Relaxed structures from a DFT study of WF6 adsorbed on bare monoclinic WO3(001)

They can include metastable forms and reference structures, such as a clean host or a free molecule. Learned potentials proposed many of the starting structures, and made any amorphous part.

A slab (F6O96W33), relaxed in r2SCAN+rVV10 with the first 64 atoms held:
135
Lattice="10.4162 0 0 -0.0416 10.4161 0 0 0 37" pbc="T T F"
O 4.424 1.112 5
O 9.318 1.441 5.007
O 9.612 6.32 5
O 4.089 6.649 5.007
W 4.149 1.048 6.661
W 9.277 1.123 6.662
O 8.126 4.812 6.746
O 2.88 4.854 6.699
W 4.048 6.331 6.662
W 9.336 6.256 6.661
O 2.897 10.02 6.746
O 8.067 10.062 6.699
O 2.665 2.281 6.782
O 5.561 5.127 6.781
O 7.852 7.489 6.782
O 0.332 10.335 6.781
O 7.856 2.3 7.171
O 0.109 2.528 7.24
O 5.28 2.561 7.194
O 0.368 5.108 7.168
O 2.628 7.508 7.171
O 5.297 7.737 7.24
O 0.051 7.769 7.194
O 5.555 10.316 7.168
W 1.564 3.659 7.407
W 6.673 3.763 7.408
W 6.751 8.867 7.407
W 1.444 8.971 7.408
O 9.296 0.739 8.964
O 3.805 1.02 8.976
O 4.067 5.947 8.964
O 8.992 6.228 8.976
O 1.916 3.687 9.095
O 6.723 4.072 9.104
O 7.103 8.895 9.095
O 1.494 9.28 9.104
W 4.215 0.994 10.665
W 9.344 1.102 10.664
O 0.459 2.131 10.727
O 5.624 2.179 10.667
O 8.207 2.538 10.728
O 0.05 4.708 10.725
W 9.402 6.202 10.665
W 4.115 6.31 10.664
O 5.646 7.339 10.727
O 0.395 7.387 10.667
O 2.978 7.746 10.728
O 5.237 9.916 10.725
O 3.039 2.491 11.233
O 5.211 4.751 11.222
O 2.626 5.152 11.223
O 8.226 7.699 11.233
O -0.018 9.959 11.222
O 7.813 10.36 11.223
W 1.601 3.622 11.293
W 6.707 3.693 11.293
O 7.883 5.107 11.284
W 6.788 8.83 11.293
W 1.478 8.902 11.293
O 2.654 10.315 11.284
O 4.554 1.029 12.857
O 9.432 1.367 12.868
O 9.741 6.237 12.857
O 4.203 6.575 12.868
O 6.739 3.253 12.977
O 1.2 3.59 12.988
O 1.509 8.462 12.977
O 6.388 8.798 12.988
W 9.462 0.92 14.55
W 4.152 0.989 14.55
O 3.062 4.72 14.549
W 4.233 6.128 14.55
O 2.721 2.129 14.605
O 8.319 4.676 14.62
O 5.74 5.084 14.623
W 9.34 6.198 14.554
O 7.913 7.345 14.611
O 3.094 9.88 14.61
O 8.248 9.929 14.55
O 0.51 10.291 14.622
O 7.968 2.088 15.113
O 5.293 2.491 15.119
O 0.485 5.123 15.124
O 2.742 7.295 15.116
O 0.072 7.699 15.129
O 5.672 10.334 15.117
O 0.132 2.44 15.185
W 6.819 3.513 15.18
W 1.538 3.618 15.175
O 5.322 7.649 15.183
W 1.595 8.724 15.18
W 6.724 8.83 15.179
O 9.438 0.537 16.729
O 4.219 5.746 16.731
O 9.019 6.149 16.749
O 3.836 0.931 16.75
O 1.976 3.586 16.859
O 6.863 3.871 16.882
O 7.14 8.815 16.868
O 1.665 9.109 16.876
W 4.19 0.949 18.439
W 9.498 0.853 18.425
W 4.276 6.063 18.427
W 9.405 6.163 18.433
O 0.428 7.319 18.515
O 0.467 2.053 18.63
O 5.628 2.09 18.629
O 0.17 4.699 18.565
O 5.662 7.264 18.633
O 8.302 2.308 18.67
O 3.088 7.526 18.672
O 5.339 9.921 18.66
O 3.074 2.327 19.077
O 5.372 4.699 19.07
O 2.81 5.019 19.093
O 8.056 4.962 19.105
O 8.274 7.547 19.054
O 0.144 9.903 19.055
O 7.999 10.226 19.108
W 6.897 3.499 19.177
W 1.61 3.572 19.152
W 1.663 8.699 19.16
W 6.807 8.774 19.17
O 2.831 10.176 19.169
O 6.876 3.206 20.841
O 1.273 3.548 20.807
F 9.904 6.105 20.807
O 1.575 8.343 20.81
O 6.508 8.711 20.831
F 7.504 6.167 21.772
F 9.128 8.174 22.13
W 9.162 6.386 22.523
F 9.248 4.579 22.804
F 0.441 6.55 23.189
F 8.426 6.681 24.163

A slab (F6O96W33), relaxed in r2SCAN+rVV10 with the first 64 atoms held:
135
Lattice="10.4162 0 0 -0.0416 10.4161 0 0 0 37" pbc="T T F"
O 4.424 1.112 5
O 9.318 1.441 5.007
O 9.612 6.32 5
O 4.089 6.649 5.007
W 4.149 1.048 6.661
W 9.277 1.123 6.662
O 8.126 4.812 6.746
O 2.88 4.854 6.699
W 4.048 6.331 6.662
W 9.336 6.256 6.661
O 2.897 10.02 6.746
O 8.067 10.062 6.699
O 2.665 2.281 6.782
O 5.561 5.127 6.781
O 7.852 7.489 6.782
O 0.332 10.335 6.781
O 7.856 2.3 7.171
O 0.109 2.528 7.24
O 5.28 2.561 7.194
O 0.368 5.108 7.168
O 2.628 7.508 7.171
O 5.297 7.737 7.24
O 0.051 7.769 7.194
O 5.555 10.316 7.168
W 1.564 3.659 7.407
W 6.673 3.763 7.408
W 6.751 8.867 7.407
W 1.444 8.971 7.408
O 9.296 0.739 8.964
O 3.805 1.02 8.976
O 4.067 5.947 8.964
O 8.992 6.228 8.976
O 1.916 3.687 9.095
O 6.723 4.072 9.104
O 7.103 8.895 9.095
O 1.494 9.28 9.104
W 4.215 0.994 10.665
W 9.344 1.102 10.664
O 0.459 2.131 10.727
O 5.624 2.179 10.667
O 8.207 2.538 10.728
O 0.05 4.708 10.725
W 9.402 6.202 10.665
W 4.115 6.31 10.664
O 5.646 7.339 10.727
O 0.395 7.387 10.667
O 2.978 7.746 10.728
O 5.237 9.916 10.725
O 3.039 2.491 11.233
O 5.211 4.751 11.222
O 2.626 5.152 11.223
O 8.226 7.699 11.233
O -0.018 9.959 11.222
O 7.813 10.36 11.223
W 1.601 3.622 11.293
W 6.707 3.693 11.293
O 7.883 5.107 11.284
W 6.788 8.83 11.293
W 1.478 8.902 11.293
O 2.654 10.315 11.284
O 4.554 1.029 12.857
O 9.432 1.367 12.868
O 9.741 6.237 12.857
O 4.203 6.575 12.868
O 6.738 3.253 12.977
O 1.201 3.59 12.987
O 1.51 8.462 12.977
O 6.387 8.798 12.988
W 9.461 0.92 14.55
W 4.233 6.128 14.55
W 9.339 6.198 14.55
O 8.249 9.928 14.549
W 4.153 0.991 14.554
O 2.726 2.137 14.61
O 3.06 4.721 14.55
O 8.322 4.672 14.61
O 5.739 5.083 14.622
O 7.908 7.338 14.605
O 3.09 9.884 14.621
O 0.511 10.292 14.623
O 7.971 2.086 15.117
O 5.301 2.491 15.129
O 0.484 5.126 15.117
O 2.74 7.295 15.113
O 0.064 7.699 15.119
O 5.672 10.332 15.124
O 0.134 2.441 15.183
W 6.824 3.516 15.18
W 1.537 3.622 15.179
O 5.319 7.648 15.184
W 1.59 8.721 15.18
W 6.725 8.827 15.175
O 9.448 0.537 16.731
O 3.831 0.942 16.75
O 4.209 5.745 16.729
O 9.022 6.14 16.75
O 1.952 3.607 16.868
O 6.894 3.9 16.876
O 7.163 8.794 16.859
O 1.634 9.078 16.882
W 9.505 0.853 18.427
W 4.216 0.956 18.433
W 4.269 6.06 18.425
W 9.376 6.158 18.439
O 5.656 2.111 18.515
O 0.474 2.056 18.633
O 0.399 7.298 18.629
O 5.654 7.261 18.63
O 5.356 9.907 18.566
O 8.317 2.318 18.672
O 0.151 4.713 18.659
O 3.073 7.516 18.671
O 3.086 2.34 19.054
O 5.373 4.695 19.055
O 2.811 5.018 19.107
O 8.26 7.536 19.077
O 0.142 9.906 19.069
O 2.827 10.171 19.105
O 7.997 10.227 19.093
W 6.893 3.49 19.16
W 1.618 3.567 19.169
O 8.059 4.968 19.169
W 1.67 8.706 19.177
W 6.796 8.782 19.151
F 4.716 0.898 20.808
O 6.805 3.135 20.81
O 1.318 3.505 20.831
O 1.648 8.414 20.841
O 6.46 8.756 20.807
F 2.317 0.967 21.772
F 3.94 2.979 22.111
W 3.974 1.195 22.521
F 4.02 9.807 22.821
F 5.669 1.365 23.188
F 3.236 1.506 24.158

A slab (F6O96W33), relaxed in r2SCAN+rVV10 with the first 64 atoms held:
135
Lattice="10.4162 0 0 -0.0416 10.4161 0 0 0 37" pbc="T T F"
O 4.424 1.112 5
O 9.318 1.441 5.007
O 9.612 6.32 5
O 4.089 6.649 5.007
W 4.149 1.048 6.661
W 9.277 1.123 6.662
O 8.126 4.812 6.746
O 2.88 4.854 6.699
W 4.048 6.331 6.662
W 9.336 6.256 6.661
O 2.897 10.02 6.746
O 8.067 10.062 6.699
O 2.665 2.281 6.782
O 5.561 5.127 6.781
O 7.852 7.489 6.782
O 0.332 10.335 6.781
O 7.856 2.3 7.171
O 0.109 2.528 7.24
O 5.28 2.561 7.194
O 0.368 5.108 7.168
O 2.628 7.508 7.171
O 5.297 7.737 7.24
O 0.051 7.769 7.194
O 5.555 10.316 7.168
W 1.564 3.659 7.407
W 6.673 3.763 7.408
W 6.751 8.867 7.407
W 1.444 8.971 7.408
O 9.296 0.739 8.964
O 3.805 1.02 8.976
O 4.067 5.947 8.964
O 8.992 6.228 8.976
O 1.916 3.687 9.095
O 6.723 4.072 9.104
O 7.103 8.895 9.095
O 1.494 9.28 9.104
W 4.215 0.994 10.665
W 9.344 1.102 10.664
O 0.459 2.131 10.727
O 5.624 2.179 10.667
O 8.207 2.538 10.728
O 0.05 4.708 10.725
W 9.402 6.202 10.665
W 4.115 6.31 10.664
O 5.646 7.339 10.727
O 0.395 7.387 10.667
O 2.978 7.746 10.728
O 5.237 9.916 10.725
O 3.039 2.491 11.233
O 5.211 4.751 11.222
O 2.626 5.152 11.223
O 8.226 7.699 11.233
O -0.018 9.959 11.222
O 7.813 10.36 11.223
W 1.601 3.622 11.293
W 6.707 3.693 11.293
O 7.883 5.107 11.284
W 6.788 8.83 11.293
W 1.478 8.902 11.293
O 2.654 10.315 11.284
O 4.554 1.029 12.857
O 9.432 1.367 12.868
O 9.741 6.237 12.857
O 4.203 6.575 12.868
O 6.733 3.241 12.973
O 1.203 3.584 12.987
O 1.506 8.459 12.981
O 6.39 8.786 12.986
W 9.46 0.913 14.548
W 4.157 0.975 14.55
O 3.068 4.713 14.544
W 4.242 6.116 14.546
O 8.252 9.919 14.538
O 2.724 2.118 14.609
O 8.325 4.655 14.582
O 5.751 5.08 14.597
W 9.342 6.17 14.561
O 7.925 7.333 14.637
O 3.098 9.869 14.586
O 0.514 10.287 14.619
O 7.965 2.08 15.109
O 5.29 2.489 15.132
O 0.498 5.117 15.115
O 2.743 7.292 15.114
O 0.082 7.695 15.147
O 5.679 10.33 15.093
O 0.133 2.435 15.182
W 6.817 3.504 15.171
W 1.546 3.603 15.175
O 5.324 7.641 15.183
W 1.596 8.713 15.157
W 6.729 8.82 15.176
O 9.419 0.539 16.708
O 3.855 0.884 16.748
O 4.243 5.719 16.715
O 9.027 6.059 16.749
O 1.988 3.562 16.854
O 6.88 3.903 16.861
O 7.12 8.839 16.867
O 1.704 9.134 16.864
O 0.459 7.328 18.265
W 9.463 0.864 18.403
W 4.235 0.962 18.433
W 4.271 6.05 18.409
W 9.457 6.176 18.431
O 5.644 2.101 18.536
O 8.297 2.311 18.59
O 0.202 4.673 18.565
O 5.652 7.259 18.647
O 3.078 7.504 18.572
O 0.466 2.018 18.657
O 5.351 9.923 18.742
O 8.282 7.546 18.954
W 1.654 8.722 18.982
O 0.153 9.867 18.951
O 3.081 2.276 19.083
O 5.393 4.696 19.06
O 2.839 4.984 19.089
O 8.098 4.953 19.15
O 8.018 10.219 19.126
W 1.608 3.549 19.161
W 6.921 3.541 19.159
W 6.821 8.749 19.188
O 2.834 10.12 19.16
F 10.089 6.347 20.556
O 1.417 8.186 20.636
O 6.872 3.141 20.797
O 1.293 3.517 20.814
O 6.573 8.633 20.849
F 9.505 8.677 21.419
F 1.572 6.188 22.032
W 0.191 7.394 22.199
F 8.973 6.66 22.613
F 0.968 8.908 22.904
F 0.382 6.946 23.981

A slab (F6O96W33), relaxed in r2SCAN+rVV10 with the first 64 atoms held:
135
Lattice="10.4162 0 0 -0.0416 10.4161 0 0 0 37" pbc="T T F"
O 4.424 1.112 5
O 9.318 1.441 5.007
O 9.612 6.32 5
O 4.089 6.649 5.007
W 4.149 1.048 6.661
W 9.277 1.123 6.662
O 8.126 4.812 6.746
O 2.88 4.854 6.699
W 4.048 6.331 6.662
W 9.336 6.256 6.661
O 2.897 10.02 6.746
O 8.067 10.062 6.699
O 2.665 2.281 6.782
O 5.561 5.127 6.781
O 7.852 7.489 6.782
O 0.332 10.335 6.781
O 7.856 2.3 7.171
O 0.109 2.528 7.24
O 5.28 2.561 7.194
O 0.368 5.108 7.168
O 2.628 7.508 7.171
O 5.297 7.737 7.24
O 0.051 7.769 7.194
O 5.555 10.316 7.168
W 1.564 3.659 7.407
W 6.673 3.763 7.408
W 6.751 8.867 7.407
W 1.444 8.971 7.408
O 9.296 0.739 8.964
O 3.805 1.02 8.976
O 4.067 5.947 8.964
O 8.992 6.228 8.976
O 1.916 3.687 9.095
O 6.723 4.072 9.104
O 7.103 8.895 9.095
O 1.494 9.28 9.104
W 4.215 0.994 10.665
W 9.344 1.102 10.664
O 0.459 2.131 10.727
O 5.624 2.179 10.667
O 8.207 2.538 10.728
O 0.05 4.708 10.725
W 9.402 6.202 10.665
W 4.115 6.31 10.664
O 5.646 7.339 10.727
O 0.395 7.387 10.667
O 2.978 7.746 10.728
O 5.237 9.916 10.725
O 3.039 2.491 11.233
O 5.211 4.751 11.222
O 2.626 5.152 11.223
O 8.226 7.699 11.233
O -0.018 9.959 11.222
O 7.813 10.36 11.223
W 1.601 3.622 11.293
W 6.707 3.693 11.293
O 7.883 5.107 11.284
W 6.788 8.83 11.293
W 1.478 8.902 11.293
O 2.654 10.315 11.284
O 4.554 1.029 12.857
O 9.432 1.367 12.868
O 9.741 6.237 12.857
O 4.203 6.575 12.868
O 6.739 3.253 12.977
O 1.2 3.59 12.988
O 1.509 8.461 12.977
O 6.388 8.798 12.987
W 9.461 0.919 14.55
W 4.152 0.989 14.55
O 3.061 4.719 14.549
W 4.233 6.128 14.55
O 2.72 2.129 14.605
O 8.319 4.676 14.62
O 5.74 5.083 14.623
W 9.34 6.198 14.554
O 7.913 7.345 14.611
O 3.093 9.88 14.61
O 8.247 9.929 14.55
O 0.51 10.291 14.622
O 7.968 2.087 15.113
O 5.293 2.491 15.119
O 0.485 5.123 15.124
O 2.742 7.294 15.116
O 0.071 7.699 15.129
O 5.671 10.334 15.117
O 0.132 2.44 15.184
W 6.819 3.513 15.18
W 1.538 3.618 15.175
O 5.322 7.648 15.183
W 1.595 8.723 15.18
W 6.724 8.829 15.179
O 9.438 0.536 16.729
O 4.219 5.745 16.731
O 9.018 6.149 16.749
O 3.835 0.93 16.75
O 1.976 3.586 16.859
O 6.863 3.87 16.882
O 7.139 8.814 16.868
O 1.665 9.108 16.876
W 4.189 0.949 18.439
W 9.498 0.851 18.424
W 4.276 6.061 18.427
W 9.403 6.164 18.433
O 0.428 7.318 18.515
O 0.467 2.051 18.63
O 5.628 2.088 18.628
O 0.169 4.698 18.565
O 5.662 7.263 18.633
O 8.302 2.307 18.67
O 3.088 7.524 18.672
O 5.338 9.92 18.66
O 3.073 2.326 19.077
O 5.371 4.697 19.069
O 2.81 5.018 19.094
O 8.056 4.961 19.105
O 8.273 7.547 19.054
O 0.144 9.902 19.055
O 7.999 10.225 19.108
W 6.898 3.497 19.177
W 1.608 3.573 19.151
W 1.663 8.697 19.16
W 6.805 8.774 19.17
O 2.83 10.174 19.169
O 6.876 3.204 20.84
O 1.272 3.547 20.807
F 9.902 6.103 20.807
O 1.575 8.341 20.81
O 6.507 8.711 20.831
F 7.501 6.166 21.769
F 9.125 8.173 22.128
W 9.157 6.385 22.522
F 9.243 4.578 22.804
F 0.436 6.548 23.191
F 8.419 6.681 24.161
